SrZn5Te6 [C2/m, No. 12] was studied in DFT (PBEsol) (remark: doubtful: the gap is so narrow that the bands may be inverted), where its hole mass (harmonic mean over directions) equals 0.351 m_e.
Within DFT-LDA, C5H6N4S [P21, No. 4] is found to have a hole mass (harmonic mean over directions) of 4.189 m_e.
C18H8Se4 [P21/c, No. 14] (on the lattice of C18H8S4) was studied in r2SCAN+D3(BJ), where its hole mass (harmonic mean over directions) equals 0.968 m_e.
SnSeO [P31, No. 144] (-1% biaxial strain in the (0001) plane) was studied in DFT (PBEsol), where its hole mass (harmonic mean over directions) equals 1.355 m_e, its energy relative to the unstrained cell equals 0.686 meV/atom and its mean in-plane stress, positive in tension equals -0.338 GPa.
Within DFT (PBEsol), Pb5Se4Te [P63/mmc] is found to have a hole mass (harmonic mean over directions) of 0.346 m_e and an energy relative to the P3m1 order of -0.870 meV/atom.
Within PBEsol+U, BaSrHf2O6 [P4/mmm, No. 123] (remark: doubtful) is found to have a hole mass (harmonic mean over directions) of 1.196 m_e.
Within DFT-LDA, NaPb4Ta3O12 [Im-3m, No. 229] (remark: doubtful) is found to have a hole mass (harmonic mean over directions) of 0.588 m_e.
Within PBEsol+D3, C6H5I2N [P212121, No. 19] is found to have a hole mass (harmonic mean over directions) of 4.375 m_e.